{"formula": "FH4K5 (100) surface", "sg": "#71", "case": "7.8 Å thick layer", "xc": "HISS", "calculated band gap [eV]": 3.76}
{"formula": "Bi3Ga2In", "sg": "#10", "xc": "HSE", "calculated band gap [eV]": 0.00}
{"formula": "Hf2Mg3N6Ti", "case": "film, in (100) orientation,, ~13 Å thick, indexed on the ordered crystal's axes", "xc": "MS0", "calculated band gap [eV]": 1.40}
{"formula": "CoPt", "sg": "#129", "xc": "LDA", "calculated band gap [eV]": 0.00, "experimental value": "CoPt (P4/mmm): band gap 0 eV (metallic, no gap)"}
{"formula": "ordered CuCNTe0.25Se0.25S0.5", "sg": "#8", "xc": "r2SCAN+SOC", "calculated band gap [eV]": 2.04}
{"formula": "MgScZr (100) surface", "sg": "#107", "case": "8.0 Å thick layer", "xc": "LDA", "calculated band gap [eV]": 0.00}
{"formula": "ordered Cs0.5Rb0.5HCl2", "sg": "#97", "xc": "HSE", "calculated band gap [eV]": 6.58}
{"formula": "HI2K (100) surface", "sg": "#140", "case": "3.9 Å thick layer", "xc": "LDA", "calculated band gap [eV]": 4.46}
{"formula": "Nb6CN2", "case": "(10-10) film, about 9 Å thick (on the ordered crystal's own axes)", "xc": "HSE", "calculated band gap [eV]": 0.00}
{"formula": "At7Cd4Cl", "sg": "#1", "xc": "WC", "calculated band gap [eV]": 1.45}
{"formula": "RhO2", "sg": "Pa-3", "case": "(111) surface, 8.3 Å film", "xc": "PBEsol+DMFT", "calculated band gap [eV]": 0.00}
{"formula": "Ba2Ga10Ir3Rh", "sg": "#8", "xc": "HSE", "calculated band gap [eV]": 0.00}
{"formula": "MoPt3 (110) surface", "sg": "#47", "case": "4.5 Å thick layer", "xc": "HSEsol", "calculated band gap [eV]": 0.00}
{"formula": "O7Sc2Zr2 (010) surface", "sg": "#12", "case": "4.4 Å thick layer", "xc": "HSE", "calculated band gap [eV]": 5.08}
{"formula": "AlPd2Sr", "sg": "#166", "xc": "HSE", "calculated band gap [eV]": 0.00}
{"formula": "ordered In0.5Ga0.5S (100) surface", "sg": "#11", "case": "12.7 Å thick layer", "xc": "HISS", "calculated band gap [eV]": 1.77}